Within DFT-r2SCAN, Sc5ZrSn3 (P6_3/mcm) is found to have a 3d orbital population per Sc atom (occupied states) of 1.9, an occupied Sc 3d band center relative to the Fermi level of -1.55 eV, a 4d orbital population per Zr atom (occupied states) of 3.2, an occupied Zr 4d band center relative to the Fermi level of -1.39 eV, a 5s orbital population per Sn atom (occupied states) of 1.4 and an occupied Sn 5s band center relative to the Fermi level of -7.97 eV.

Sc4Ag2In5 (P2/m) was studied in DFT-r2SCAN, where its 5p orbital population per In atom (occupied states) equals 2.4 and its occupied In 5p band center relative to the Fermi level equals -2.69 eV.